Calculated properties

DD-PBE0 on HSE06 geometries run on wurtzite GaN [P63mc], In on Ga's site next to a vacancy of Ga, charge 0, spin 3/2, about Cs symmetry, nucleus: Ga with 4 N at 1.92 to 1.95 Å, 3.88 Å from the atom with the most spin, mean of 2 alike finished: quadrupole coupling eQVzz/h of ⁶⁹Ga = 9.61 MHz, net spin on the atom (in its Voronoi cell) = -0.004 electrons